With PBEsol on HSE06 geometries, we obtain for C on Si's site in α-quartz SiO2 in P3221 (charge +1, spin 1/2, about C1 symmetry, nucleus: O with 1 Si at 1.66 Å, with the most spin) an isotropic ¹⁷O hyperfine coupling a of -21.6 MHz, an axial ¹⁷O hyperfine coupling b (A∥ = a + 2b) of -119 MHz, a quadrupole coupling eQVzz/h of ¹⁷O of -13.8 MHz and a net spin on the atom (in its Voronoi cell) of 0.829 electrons.